When Ru (0001) on C54-type TiSi2 (010) is calculated with r²SCAN+rVV10 (remark: this method failed its lab check), the work of separation is 4.68 J/m^2, the work of adhesion Wad (at most 2γ_metal) is 4.68 J/m^2 and the θc is 64 deg. We ran r²SCAN+rVV10 on Pt (111) on CaTiO3 (001) and found that its interface spacing is 1.99 Å. When orthorhombic Nb5B6 (010)/hexagonal MgTe (10-10) is calculated with r²SCAN+rVV10 with HSE06 band edges (remark: this method failed a lab check: a barrier's change between two metals on one substrate), the Schottky barrier to the conduction band is 1.41 eV and the Schottky barrier to the valence band is 1.71 eV. When the MgSe1−xTex (x = 0.25)/AlSb interface, (110) orientation, at the in-plane lattice constant of InAs is calculated with HSE06 + spin-orbit coupling (remark: this method failed a lab check: barrier for electrons), the conduction band offset ΔEc (positive if lower in the first layer) is 0.317 eV. We ran r²SCAN+rVV10 on Fm-3m YSe(100) on P63/mmc Ti2GaC(0001) and found that its work of separation is 2.19 J/m^2, its shortest nearest-neighbor distance across the interface is 2.61 Å and its contact potential is -2.10 eV. We ran r²SCAN+rVV10 with HSE06 band edges on I4/m Zr5Te4(110) on P63mc AlN(10-10) (remark: this method failed a lab check: a barrier's change between two metals on one substrate) and found that its Schottky barrier to the conduction band is 2.58 eV and its Schottky barrier to the valence band is 3.06 eV. We ran DFT-r2SCAN on the PdSb/4H-SiC (0001) interface and found that its interface energy E_int is 1.39 J/m^2. When P-3m1 Ho2O2Se(01-11) on Fm-3m AgBr(111) is calculated with r²SCAN+rVV10 with HSE06 band edges (remark: 4f levels left out), the valence band offset ΔEv (positive if lower in the substrate) is 1.19 eV and the conduction band offset ΔEc (positive if lower in the substrate) is 2.21 eV.